Computed values

We ran r²SCAN, for one domain at 0 K on ClCsO3 in R3m, #160 and found that its size of the longitudinal piezoelectric coefficient d along c is 4.4 pC/N.

We ran r²SCAN+rVV10, from the optical spectrum on InPt2Se3 in P-3m1, #164 and found that its plasma energy of the free electrons is 2.84 eV.

We ran r²SCAN+rVV10 on PtSSn in P213, #198 and found that its hole mass in the heaviest direction is 0.38 mₑ, its holes' distance to the next band at their edge is 0.63 eV, its electrons' least distance to the next band, among the states near their edge is 0.07 eV, its holes' least distance to the next band, among the states near their edge is 0.26 eV and its greatest mass of either carrier in any direction is 1.62 mₑ.

When AsO3Sb in P21/c, #14 is calculated with r²SCAN, of the electrons alone, at long wavelengths, the birefringence is 0.109 and the refractive index is 2.021.

When Al4O7Sr in C2/c, #15 is calculated with DD-r²SCANH with spin-orbit coupling, the calculated band gap is 7.78 eV. Measurements on Al4O7Sr (C2/c) find an optical gap of 5.11 eV (powder, doped with 15% Dy3+, combustion synthesis, UV absorption).

When B2MoNbTi in Pmc21, #26 is calculated with r2SCAN meta-GGA, the energy of formation is -0.75 eV per atom.

We ran r2SCAN meta-GGA on half-Heusler GeInLi and found that its volume is 21.0 Å³ per atom.

We ran r2SCAN meta-GGA on Rh2Tc in R-3m, #166 and found that its energy of formation is -0.09 eV per atom.